{"formula": "diindium pentatelluride (In2Te5)", "sg": "Cmc21, #36", "case": "freestanding sheet, layer number N = 1", "xc": "PBEsol+D3", "electron affinity χ [eV]": 3.84}